* Zr4Ti2NbMoSi8 (Cm): DFT-PBEsol (remark: doubtful: it includes the strain energy of another functional's geometry) ΔH_mix relative to Zr2TiMoSi4 (Pm) and Zr2TiNbSi4 (Pm) 0.623 meV atom⁻¹
* indium monoantimonide (InSb), (110)-oriented slab, about 9 Å thick, with As for the outermost Sb: DFT-r2SCAN ionization potential (IP) 5.0 eV
* ordered Mg0.5Hg0.5Se0.75S0.25 (Fmm2): DFT-PBEsol longitudinal wave velocity of the polycrystalline aggregate 3.555 km/s, isotropic aggregate V_S 1.625 km/s, elastic Debye temperature θ_D 182.8 K
* (11-20) CuPt-ordered In0.5Ga0.5Sb surface, 6.8 Å film: DFT-PBE computed lowest direct bandgap 0.451 eV; vs lab value: bulk In0.5Ga0.5Sb (alloy, F-43m): band gap = 0.43 eV